Simulation summary

r2SCAN on r2SCAN+rVV10 geometries predicts that a surface Zn atom (bonded to 3 O, and to N of the adsorbate; 0.3 Å above the adsorbate-free surface's top heavy atom) beside the adsorbed product of the step SiH2(NEt2)2 → SiH2(NEt2)* + NEt2* on bare wurtzite ZnO(10-10) (coverage 0.75 per nm²) (remark: the product may have lower forms) has a Zn Bader charge (ground state) of 1.23 e and a q_Bader(Zn) with the core hole (hole charge included) of 1.73 e.